Calculations on MgCp2 adsorbed on bare cubic TaN(100), distorted (coverage 0.65 per nm², intact) with vdW-DF2 (remark: partly dissociated, with a bond stretched by over 18%; the thin slab distorts; the surface is metastable, as it has a lower form) yield a shortest bond length between an C atom of the adsorbate and an Ta atom of the surface of 2.31 Å.
Calculations on CF2 on amorphous Ta2O5 with 4.7 OH/nm² (intact molecule, surface coverage 0.79 nm^-2) with r²SCAN+rVV10 (remark: one small patch, and a learned potential made the glass; the surface is metastable, as it has a lower form; at best metastable, as a reacted form is lower in r2SCAN+rVV10; a bond of the surface opens) yield a shortest bond length between an C atom of the adsorbate and an Ta atom of the surface of 2.19 Å, a shortest bond length between an C atom of the adsorbate and an O atom of the surface of 1.36 Å and a largest change in d(C–F) from the free to the adsorbed molecule of 0.097 Å.